Calculated properties

HSE06 hybrid DFT gives interstitial H in amorphous In-Ga-O with an In/Ga atomic ratio of 1/5 (remark: a learned potential made the glass; the activation energy is too high, to judge by measurements) a standard deviation over samples of the long-range migration barrier from the deepest site, charge +1 of 0.11 eV.
DD-PBE0 predicts that interstitial H in amorphous In-Ga-Zn oxide (In:Ga:Zn = 3:1:1) (remark: a learned potential made the glass; the activation energy is too high, to judge by measurements) has a standard deviation over samples of the long-range migration barrier from the deepest site, charge +1 of 0.12 eV.
HSE06 hybrid DFT gives O-site vacancy in 1:5 Ga:Zn amorphous oxide (cation atomic ratio) (remark: a learned potential made the glass; not checked against measurements) a standard deviation over samples of the long-range migration barrier from the deepest site, charge +2 of 0.12 eV.
DD-PBE0 gives interstitial H in amorphous In-Sn-O with an In/Sn atomic ratio of 9/1 (remark: a learned potential made the glass; the activation energy is too high, to judge by measurements on In-Ga-Zn oxides) a standard deviation over samples of the long-range migration barrier from the deepest site, charge +1 of 0.17 eV.